Simulation summary

crystal  case  method  remark  result
β-Si₃N₄(0001) with surface group densities of 6.0 nm⁻² for OH and 6.0 nm⁻² for NH  etch step (*N)2(*NH)SiF + HF(g) → (*N)2SiF2···*NH2 (HF adding across the Si-N back bond (to *NH)), 1.50 nm² cell  r2SCAN+rVV10  this method missed its lab check on barriers; the surface is metastable, as it has a lower form  barrier height ΔE‡ above the adsorbed pre-reaction complex 1.27 eV
fluorinated monoclinic HfO2(-111), with 18.3 F per nm²  top Hf atom (originally bonded to 6 F; already out on the surface, 6.3 Å from its lattice site) carrying 2 Cl (the surface has 2 F fewer), in a rebuilt form of the surface, 1.31 nm² cell  r2SCAN+rVV10  the surface has many rebuilt forms, and lower ones may exist; the surface is metastable, as it has a lower form  Bader charge on Hf 2.69 e; sum of the Bader charges of the ligands -1.23 e; Δz(Hf), outward positive 0.01 Å; shortest bond distance from the Hf atom to the surface 2.17 Å; Nb(Hf–surface), remaining 3